{"compound": "Mn4GaAlC2 (manganese gallium aluminum carbide)", "space_group": "P-6m2", "method": "r²SCAN", "avg. Im ε_inter for λ from 800 to 2500 nm": 29}
{"compound": "La2PdSn2 intermetallic", "space_group": "C2/m", "method": "r²SCAN", "avg. Im ε_inter for λ from 800 to 2500 nm": 23}
{"compound": "Hf2NbTe2 (hafnium niobium telluride)", "space_group": "I4/mmm", "method": "r2SCAN+rVV10", "avg. Im ε_inter for λ from 800 to 2500 nm": 14}
{"compound": "LaRh3SiB", "space_group": "Cmcm", "method": "r²SCAN", "avg. Im ε_inter for λ from 800 to 2500 nm": 24}
{"compound": "Sr2PtSn3 intermetallic", "space_group": "Cm", "method": "r²SCAN", "avg. Im ε_inter for λ from 800 to 2500 nm": 30}
{"compound": "Pd2ZrSb", "space_group": "P63/mmc", "method": "r²SCAN", "avg. Im ε_inter for λ from 800 to 2500 nm": 21}
{"compound": "BaGe3 (barium germanide)", "space_group": "P6_3/mmc", "method": "r²SCAN", "avg. Im ε_inter for λ from 800 to 2500 nm": 8.9}
{"compound": "Ba5In2Al3Sn", "space_group": "P-6m2", "method": "r²SCAN", "avg. Im ε_inter for λ from 800 to 2500 nm": 21}
{"compound": "MoPd4Pt3 intermetallic", "space_group": "Pmmn", "method": "r²SCAN", "avg. Im ε_inter for λ from 800 to 2500 nm": 87}
{"compound": "Ba2Ir2In intermetallic", "space_group": "C2/c", "method": "r²SCAN", "avg. Im ε_inter for λ from 800 to 2500 nm": 19}
{"compound": "Ba2PtSi3", "space_group": "Fmmm", "method": "r²SCAN", "avg. Im ε_inter for λ from 800 to 2500 nm": 25}
{"compound": "Sr3ScHf2As6 (strontium scandium hafnium arsenide)", "space_group": "C2/m", "method": "r2SCAN+rVV10", "avg. Im ε_inter for λ from 800 to 2500 nm": 11}
{"compound": "ZrAuGaSn intermetallic", "space_group": "Pmmm", "method": "r²SCAN", "avg. Im ε_inter for λ from 800 to 2500 nm": 28}
{"compound": "CrRuO4 (chromium ruthenium oxide)", "space_group": "Cmmm", "method": "r2SCAN+U", "avg. Im ε_inter for λ from 800 to 2500 nm": 7.1}
{"compound": "Pb4ZrSb3O13", "space_group": "R3m", "method": "r²SCAN", "avg. Im ε_inter for λ from 800 to 2500 nm": 0.20}
{"compound": "La2Au4Al3Si (lanthanum gold aluminum silicide)", "space_group": "P-4m2", "method": "r²SCAN", "avg. Im ε_inter for λ from 800 to 2500 nm": 27}
{"compound": "Ba2Au7Ga2", "space_group": "C2/m", "method": "r²SCAN", "avg. Im ε_inter for λ from 800 to 2500 nm": 31}
{"compound": "Sr2MgAg3Sb4 (strontium magnesium silver antimonide)", "space_group": "P-4m2", "method": "r2SCAN+rVV10", "avg. Im ε_inter for λ from 800 to 2500 nm": 3.0}
{"compound": "V3AlB4 (vanadium aluminum boride)", "space_group": "Pmmm", "method": "r²SCAN", "avg. Im ε_inter for λ from 800 to 2500 nm": 28}
{"compound": "YRhGaAl4 intermetallic", "space_group": "P4/mmm", "method": "r²SCAN", "avg. Im ε_inter for λ from 800 to 2500 nm": 20}
{"compound": "NbPd4Au intermetallic", "space_group": "C2/m", "method": "r²SCAN", "avg. Im ε_inter for λ from 800 to 2500 nm": 47}
{"compound": "Sc2Ru5InSi2 (scandium ruthenium indium silicide)", "space_group": "P4/mbm", "method": "r²SCAN", "avg. Im ε_inter for λ from 800 to 2500 nm": 22}
{"compound": "Mg8In2Ga intermetallic", "space_group": "C2/m", "method": "r²SCAN", "avg. Im ε_inter for λ from 800 to 2500 nm": 68}
{"compound": "LaMgPd4Zn2 intermetallic", "space_group": "R-3m", "method": "r²SCAN", "avg. Im ε_inter for λ from 800 to 2500 nm": 45}
{"compound": "HfZrGeC", "space_group": "P-6m2", "method": "r²SCAN", "avg. Im ε_inter for λ from 800 to 2500 nm": 22}
{"compound": "Ti8FeAu3 intermetallic", "space_group": "P4/mmm", "method": "r²SCAN", "avg. Im ε_inter for λ from 800 to 2500 nm": 37}
{"compound": "TaNbNiPd intermetallic", "space_group": "P4mm", "method": "r²SCAN", "avg. Im ε_inter for λ from 800 to 2500 nm": 32}
{"compound": "Zr3PtAl3Ge2", "space_group": "P-62m", "method": "r²SCAN", "avg. Im ε_inter for λ from 800 to 2500 nm": 28}
{"compound": "Cu4AlS4 (copper aluminum sulfide)", "space_group": "I-42m", "method": "r²SCAN", "avg. Im ε_inter for λ from 800 to 2500 nm": 1.8}
{"compound": "La2Zn3Al5 intermetallic", "space_group": "Ibam", "method": "r²SCAN", "avg. Im ε_inter for λ from 800 to 2500 nm": 39}
{"compound": "Ba4Pd3Ge (barium palladium germanide)", "space_group": "Pmm2", "method": "r²SCAN", "avg. Im ε_inter for λ from 800 to 2500 nm": 16}
{"compound": "Zr2MnOs3 intermetallic", "space_group": "R-3m", "method": "r²SCAN", "avg. Im ε_inter for λ from 800 to 2500 nm": 57}